Calculated properties

crystal, system, functional, remark, result
interstitial O at the Σ9 (221)[1-10] symmetric tilt grain boundary in fluorite CoSi2, one solute per 1.27 nm² of boundary area, PBEsol, not checked against measurements, "Rice-Wang embrittlement energy per solute atom, signed negative for embrittlers and positive for cohesion enhancers, solute at its lowest-energy site on either fracture surface -1.62 eV"
Mg substituting for Al at the Σ5 (310)[001] symmetric tilt grain boundary in CsCl-type IrAl, one solute atom per 0.85 nm², RPBE, not checked against measurements, "Rice-Wang embrittlement energy per solute atom, signed negative for embrittlers and positive for cohesion enhancers, solute at its lowest-energy site on either fracture surface 0.03 eV"
W substituting for Cu at the (211) twin boundary in θ-CuAl2, one solute per 0.74 nm² of boundary area, r2SCAN, not checked against measurements; may depend strongly on the coverage, "Rice-Wang embrittlement energy per solute atom, signed negative for embrittlers and positive for cohesion enhancers, solute at its lowest-energy site on either fracture surface 0.04 eV; segregation-induced change in ideal work of fracture per unit area, solute at its most stable site on either fracture surface 0.01 J/m2; fracture-surface segregation energy, lowest over the sites of both surfaces, relative to substitutional solute in bulk CuAl2 (negative = attractive) -0.69 eV"
W replacing Si at the (211) twin in C11b-structured MoSi2, one solute per 0.85 nm² of boundary area, RPBE, not checked against measurements, "free-surface minus interface segregation energy per solute atom (Rice-Wang, negative = embrittling), with the solute at its as-cleaved surface site 0.83 eV"
Cu at the coincidence boundary between Rh (111) and TiN (001), "areal solute density 1/1.00 nm⁻², commensurate 16:11 surface cells, θ = 4.3°, ε(TiN) = 2.4%, -0.8%", r2SCAN, "this method missed its lab check; an idealized interface, with no sites tried inside the TiN; the host has moments that may be an artifact; may not be fully relaxed", "change in ideal work of separation per segregant atom, Rice-Wang thermodynamic model, segregant on the TiN fracture surface (negative if embrittling) 2.16 eV; segregation-induced change in W_sep per unit area (solute staying on the TiN fracture surface) 0.35 J/m2"
Mn at the Σ11 (332)[1-10] symmetric tilt grain boundary in bcc Mo, one solute atom per 0.93 nm², RPBE, only its sign in r2SCAN was checked against measurements, "Rice-Wang embrittlement energy per solute atom, signed negative for embrittlers and positive for cohesion enhancers, solute at its lowest-energy site on either fracture surface -0.07 eV"